Simulation summary

- a single Ag adatom at a close-packed step of Nb(110): transition-state theory on RPBE with PBEsol's prefactor (remark: the same calculation in r2SCAN+rVV10 missed its lab check on barriers; the slab's magnetism may be an artefact; the prefactor is assumed, and may be tenfold off) push-out rate per path for descending the step at 25 °C 1.8e-06 s⁻¹, push-out rate per path for descending the step at 100 °C 0.0067 s⁻¹, push-out rate per path for descending the step at 250 °C 78 s⁻¹, push-out rate per path for descending the step at 400 °C 14000 s⁻¹
- single Ru atom adsorbed at a close-packed step of Pt(100): transition-state theory on RPBE with r2SCAN+rVV10's prefactor (remark: the same calculation in r2SCAN+rVV10 missed its lab check on barriers; the prefactor is assumed, and may be tenfold off) push-out rate per path for descending the step at 25 °C 130000 s⁻¹, push-out rate per path for descending the step at 100 °C 3.9e+06 s⁻¹, push-out rate per path for descending the step at 250 °C 1.9e+08 s⁻¹, push-out rate per path for descending the step at 400 °C 1.7e+09 s⁻¹
- Mo monomer at an A step (square microfacet) on Re(0001): transition-state theory on r2SCAN+rVV10 (remark: this method missed its lab check on barriers; the prefactor is assumed, and may be tenfold off) push-out rate per path for descending the step at 25 °C 8.8 s⁻¹, push-out rate per path for descending the step at 100 °C 1800 s⁻¹, push-out rate per path for descending the step at 250 °C 820000 s⁻¹, push-out rate per path for descending the step at 400 °C 2.4e+07 s⁻¹
- isolated Ti(ads) at step B (triangular microfacet) of Hf(0001): transition-state theory on RPBE with PBEsol's prefactor (remark: the same calculation in r2SCAN+rVV10 missed its lab check on barriers; functionals disagree on its spin; the prefactor is assumed, and may be tenfold off) push-out rate per path for descending the step at 25 °C 1e+07 s⁻¹, push-out rate per path for descending the step at 100 °C 1.2e+08 s⁻¹, push-out rate per path for descending the step at 250 °C 2e+09 s⁻¹, push-out rate per path for descending the step at 400 °C 9.7e+09 s⁻¹
- single Mo atom adsorbed at a close-packed step of Ag(100): transition-state theory on r2SCAN+rVV10 (remark: this method missed its lab check on barriers; the adatom is metastable, as it's lower once it enters or rearranges the surface; the prefactor is assumed, and may be tenfold off) push-out rate per path for descending the step at 25 °C 99000 s⁻¹, push-out rate per path for descending the step at 100 °C 3.1e+06 s⁻¹, push-out rate per path for descending the step at 250 °C 1.5e+08 s⁻¹, push-out rate per path for descending the step at 400 °C 1.3e+09 s⁻¹
- Cr monomer at an A step (square microfacet) on Ni(111): transition-state theory on r2SCAN+rVV10 with RPBE's prefactor (remark: this method missed its lab check on barriers; the prefactor is assumed, and may be tenfold off) push-out rate per path for descending the step at 25 °C 0.47 s⁻¹, push-out rate per path for descending the step at 100 °C 150 s⁻¹, push-out rate per path for descending the step at 250 °C 110000 s⁻¹, push-out rate per path for descending the step at 400 °C 4.3e+06 s⁻¹
- single Pd atom adsorbed at a close-packed step of Al(100): transition-state theory on PBEsol with r2SCAN+rVV10's prefactor (remark: the same calculation in r2SCAN+rVV10 missed its lab check on barriers; the prefactor is assumed, and may be tenfold off) push-out rate per path for descending the step at 25 °C 1.1e+07 s⁻¹, push-out rate per path for descending the step at 100 °C 1.4e+08 s⁻¹, push-out rate per path for descending the step at 250 °C 2.5e+09 s⁻¹, push-out rate per path for descending the step at 400 °C 1.2e+10 s⁻¹